Calculated properties

formula, functional, remark, mass density of the insulator [g/cm³], electronic contribution to the insulator's dielectric constant
amorphous Mg0.5Ta0.5O1.27N0.32 on 4H-SiC, r2SCAN, a learned potential made the glass, 6.313, 4.063
amorphous BeN₀.₂₆O₀.₆₁/InGaSb₂, r2SCAN, a learned potential made the glass; this method failed its lab check, 2.335, 3.076
amorphous Si₀.₈Zn₀.₂O₁.₈/monolayer WSe₂, r2SCAN, a learned potential made the glass; this method failed its lab check, 2.580, 2.263
amorphous Be0.8Ti0.2O1.2 on monolayer MoS2, r2SCAN, a learned potential made the glass; this method failed its lab check, 2.652, 3.164
amorphous Ta0.6Ge0.4O2.3 on 4H-SiC, r2SCAN, a learned potential made the glass, 5.587, 3.335
amorphous Mg₀.₆Al₀.₄O₀.₈₇N₀.₂₂/4H-SiC, r2SCAN, a learned potential made the glass, 2.856, 3.073
amorphous Hf₀.₉Er₀.₁O₁.₉₅/GaN, r2SCAN, a learned potential made the glass, 9.007, 4.079
amorphous P0.6Ho0.4O2.1 on GaN, r2SCAN, a learned potential made the glass, 4.431, 2.583
amorphous Sc₀.₆Ti₀.₄O₁.₇/Ge, r2SCAN, a learned potential made the glass; this method failed its lab check, 3.516, 4.293
amorphous Si₀.₇Nb₀.₃O₂.₁₅/monolayer MoS₂, r2SCAN, a learned potential made the glass; this method failed its lab check, 2.490, 2.463
amorphous Ga0.8Hf0.2O1.37N0.15 on Si, r2SCAN, a learned potential made the glass; this method failed its lab check, 5.940, 3.749
amorphous P₀.₉La₀.₁O₂.₄/GaN, r2SCAN, a learned potential made the glass, 2.411, 2.198
amorphous Ta₂O₅/4H-SiC, r2SCAN, a learned potential made the glass, 6.855, 3.909
amorphous Ga₀.₈Zn₀.₂O₁.₄/InP, r2SCAN, a learned potential made the glass; this method failed its lab check, 4.822, 3.354
amorphous La₀.₈Y₀.₂O₁.₀₉N₀.₂₇/InAs, r2SCAN, a learned potential made the glass; this method failed its lab check, 5.688, 4.686
amorphous Si₀.₈La₀.₂O₁.₉/Ge, r2SCAN, a learned potential made the glass; this method failed its lab check, 3.149, 2.517